| Crystal | Symmetry | Case | Method | Calculated VBM–CBM gap [eV] | measured |
|---|---|---|---|---|---|
| AuCuSeS3 | P2_1/m | - | r2SCAN+rVV10 | 0.5 | - |
| Sr4BiTe2Br | I4/mmm | (100) surface, thickness t = 16.4 Å | DFT (r2SCAN) | 1.4 | - |
| HfAu5 | C2/m | (100) surface, 4.4 Å film | r2SCAN+SOC | 0.0 | - |
| Ge4Si | I41/amd | (001) surface, 14.0 Å film, hydrogen-capped | hybrid DFT (HSE06) | 1.5 | bulk Ge0.8Si0.2 (alloy, Fd-3m): band gap = 0.86 eV (single crystal) |
| Ag4Ga4Se7S | P1 | - | DFT-PBEsol | 0.4 | - |
| MgY4In3 intermetallic | I4/mmm | - | DFT-PBEsol | 0.0 | - |
| yttrium bismuth scandium oxide YBi2ScO6 | P1 | - | WC | 2.7 | - |
| TiCo3 intermetallic | R-3m | - | BEEF-vdW | 0.0 | - |
| lead mercury sulfide Pb2HgS3 | C2/m | - | LAK | 1.0 | - |
| hafnium zirconium tin sulfide HfZrSnS6 | R3 | - | TASK | 1.4 | - |
| lanthanum scandium tantalum oxide LaScTa2O8 | P2 | - | hybrid DFT (HSE06) | 5.6 | - |
| beryllium zinc selenide Be2ZnSe3 | Cc | (010) surface, thickness t = 11.3 Å | HSEsol | 3.4 | - |
| tin platinum selenide Sn2PtSe6 | C2/m | - | HSE06+D3 | 1.3 | - |
| Ta2Nb2Ru intermetallic | I4/mmm | (001) surface, thickness t = 16.3 Å | HISS | 0.0 | - |
| PdAu2Al6 intermetallic | Immm | (001) surface, thickness t = 19.0 Å | LDA (VWN) | 0.0 | - |
| Au3CuIn intermetallic | - | slab model of the (100) surface, about 8 Å thick, orientation given in the ordered crystal's axes, with silver in place of the outermost indium | hybrid DFT (HSE06) | 0.0 | - |
| Sc2AgGa2 intermetallic | P4/mbm | (100) surface, thickness t = 13.4 Å | hybrid DFT (HSE06) | 0.0 | - |
| InGa3N3As | Cm | (010) surface, thickness t = 8.7 Å | r2SCAN+D4 | 0.5 | - |
| SrPo | Fm-3m | (001) surface, 13.5 Å film | hybrid DFT (HSE06) | 2.4 | - |
| vanadium boride V3B2 | P4/mbm | (101) surface, thickness t = 5.3 Å | hybrid DFT (HSE06) | 0.0 | bulk V3B2 (P4/mbm): band gap = 0 eV (metallic, no gap) |
| Sn5Se5S | C2/m | (100) surface, thickness t = 6.1 Å | HSE12s | 0.0 | - |
| Tl5Cl3Br2 | C2/m | - | DFT (LDA) | 2.2 | - |
| sodium nickel oxide NaNiO2 | P2_1/c | - | HISS | 2.7 | - |
| cesium aluminum telluride CsAlTe2 | C2/c | - | MS0 | 2.5 | - |
| MgHgSe2 | Cm | (010) surface, 10.7 Å film | hybrid DFT (HSE06) | 2.2 | - |
| GaAlPSb | Cm | - | HISS | 1.2 | - |
| ErAu4 intermetallic | I4/m | (101) surface, thickness t = 3.5 Å | DFT-PBEsol | 0.0 | - |
| Ta3Pt4 intermetallic | - | slab model of the (110) surface, thickness ≈ 7 Å, Nb substituted for the outermost Ta | DFT-PBEsol | 0.0 | - |
| yttrium tantalum carbide Y2Ta2C3 | C2/m | - | OFR2 | 0.0 | - |
| Pb3S2Se | P2_1/m | (010) surface, thickness t = 8.4 Å | hybrid DFT (HSE06) | 2.0 | - |
| BaScAgS2Se | Cmcm | (110) surface, thickness t = 11.5 Å | DFT-PBEsol | 1.4 | - |
| hafnium bismuth telluride HfBiTe | R-3m | free-standing 2D crystal, number of layers: 1 | mBEEF | 0.0 | - |